Calculated properties

When heavily sulfur-doped AlN (P63mc, 6.25% of the nitrogen replaced, 3.0×10²¹ dopant atoms/cm³) (periodically doped with neutral impurities, r2SCAN cell parameters from before doping, excluding SOC) is calculated with HSE06 on r2SCAN geometries (remark: not checked against measurements), the mean energy of the minority-spin S p level in the valence band (above the valence band edge) is 0.000 eV, the bottom of the minority-spin S p level in the valence band (above the valence band edge) is -0.060 eV, the top of the minority-spin S p level in the valence band (above the valence band edge) is 0.14 eV, the filling of the minority-spin S p level in the valence band is 100 % and the share on S of the minority-spin S p level in the valence band is 29 %.